Calculated properties

Crystal, System, Functional, Remark, Segregation energy from a substitutional site in bulk WSi2 (negative if bound) [eV]
Cl substituting for Si at the (114)[1-10] symmetric tilt grain boundary in C11b WSi2, "substituting for Si 0.2 Å from the boundary plane, one solute atom per 0.82 nm²", r2SCAN, not checked against measurements, -1.88
"Cl replacing W at the coincidence heterointerface of the tetragonal polymorph of WSi2, (110) face, and the Ti-terminated (111) face of TiN", "substituting for W 0.3 Å from the interface plane, one solute atom per 0.71 nm², matched at 4:9 surface cells, rotated by 0.2°, TiN strained by 1.2% and 0.4%", r2SCAN, "not checked against measurements; an idealized interface, with no sites tried inside the TiN; the solute relaxes over 1 Å off that site", -2.59